Calculated properties

V4AuGaC2 [P-6m2] by r2SCAN => mean Bader charge (V) 1.28 e, mean Bader charge (Au) -0.86 e, mean Bader charge (Ga) -0.65 e, mean Bader charge (C) -1.81 e
Cu3InTe4 [P-4m2] by r2SCAN+rVV10 => mean Bader charge (Cu) 0.21 e, mean Bader charge (In) 0.77 e, mean Bader charge (Te) -0.35 e
NaAc₂MnO₆ [P2₁/c] by r2SCAN+U => mean Bader charge (Na) 0.86 e, mean Bader charge (Mn) 2.00 e, mean Bader charge (Ac) 2.29 e, mean Bader charge (O) -1.24 e
Rb₂SrCaBr₆ [P2₁/c] by r2SCAN+rVV10 => mean Bader charge (Rb) 0.86 e, mean Bader charge (Sr) 1.58 e, mean Bader charge (Ca) 1.57 e, mean Bader charge (Br) -0.81 e
CrMn2Co [Fm-3m] by r2SCAN => mean Bader charge (Cr) 0.25 e, mean Bader charge (Mn) 0.18 e, mean Bader charge (Co) -0.60 e
CsGdZnPo3 [Cmcm] by r2SCAN+rVV10 => mean Bader charge (Cs) 0.76 e, mean Bader charge (Gd) 1.69 e, mean Bader charge (Zn) 0.41 e, mean Bader charge (Po) -0.96 e
Cu₂HgSiTe₂Se₂ [Fmm2] by r2SCAN+rVV10 => mean Bader charge (Cu) 0.32 e, mean Bader charge (Hg) 0.27 e, mean Bader charge (Si) 1.46 e, mean Bader charge (Te) -0.34 e, mean Bader charge (Se) -0.85 e
Rh4Ir [I4/m] by r2SCAN => mean Bader charge (Rh) 0.04 e, mean Bader charge (Ir) -0.15 e
Ta₂Nb₄C₃P₃ [C2/c] by r2SCAN => mean Bader charge (Ta) 1.72 e, mean Bader charge (Nb) 1.54 e, mean Bader charge (C) -1.90 e, mean Bader charge (P) -1.30 e
Ag₂PO₄ [Fddd] by r2SCAN => mean Bader charge (Ag) 0.91 e, mean Bader charge (P) 3.84 e, mean Bader charge (O) -1.42 e
PuBr5Cl [Cm] by r2SCAN+rVV10 => mean Bader charge (Pu) 2.08 e, mean Bader charge (Br) -0.29 e, mean Bader charge (Cl) -0.64 e
Fe₄Pt₅Al [P4/mmm] by r2SCAN => mean Bader charge (Fe) 0.78 e, mean Bader charge (Pt) -1.07 e, mean Bader charge (Al) 2.22 e
Eu2TiSbO7 [Ima2] by r2SCAN => mean Bader charge (Eu) 1.88 e, mean Bader charge (Ti) 2.37 e, mean Bader charge (Sb) 3.08 e, mean Bader charge (O) -1.31 e
Mg5In6Ga [Immm] by r2SCAN => mean Bader charge (Mg) 1.44 e, mean Bader charge (In) -1.10 e, mean Bader charge (Ga) -0.60 e
Ti₂Ge [Pnma] by r2SCAN => mean Bader charge (Ti) 0.87 e, mean Bader charge (Ge) -1.74 e
ordered Zr₀.₅Ti₀.₅O₂ [P1] by r2SCAN => mean Bader charge (Zr) 2.70 e, mean Bader charge (Ti) 2.35 e, mean Bader charge (O) -1.26 e
ScZr₂Ir₃ [P-3m1] by r2SCAN => mean Bader charge (Sc) 1.63 e, mean Bader charge (Zr) 1.75 e, mean Bader charge (Ir) -1.71 e
Ba₃CaPt₂O₉ [C2/c] by r2SCAN => mean Bader charge (Ba) 1.62 e, mean Bader charge (Ca) 1.56 e, mean Bader charge (Pt) 1.73 e, mean Bader charge (O) -1.10 e
V₅Ru₆Ir [Immm] by r2SCAN => mean Bader charge (V) 1.16 e, mean Bader charge (Ru) -0.82 e, mean Bader charge (Ir) -0.87 e
La₄CoBi [C2/m] by r2SCAN => mean Bader charge (La) 0.79 e, mean Bader charge (Co) -1.45 e, mean Bader charge (Bi) -1.72 e
MgPt₈In₂ [Immm] by r2SCAN => mean Bader charge (Mg) 1.66 e, mean Bader charge (Pt) -0.46 e, mean Bader charge (In) 1.03 e
Ti₂MnIr₂CuAl₂ [P-4m2] by r2SCAN => mean Bader charge (Ti) 1.47 e, mean Bader charge (Mn) -0.44 e, mean Bader charge (Ir) -2.91 e, mean Bader charge (Cu) -0.55 e, mean Bader charge (Al) 1.93 e
La₂Ir₃AuSn₄ [P-4m2] by r2SCAN => mean Bader charge (La) 1.64 e, mean Bader charge (Ir) -1.42 e, mean Bader charge (Au) -0.83 e, mean Bader charge (Sn) 0.45 e
Cd₂Fe₂O₇ [Fd-3m] by r2SCAN+U => mean Bader charge (Cd) 1.38 e, mean Bader charge (Fe) 2.02 e, mean Bader charge (O) -0.97 e